Computed values

Crystal  Space group  Functional  Remark  Result
monoclinic LiAl2S3I  Cm  DFT-LDA  doubtful: it includes the strain energy of another functional's geometry  ΔE_f -1.2 eV per atom
Al3Ge  Pm-3m  PET-OMAD-S (machine-learned potential)  -  min. optical phonon freq. at Γ (imag. as negative) 82.14 cm-1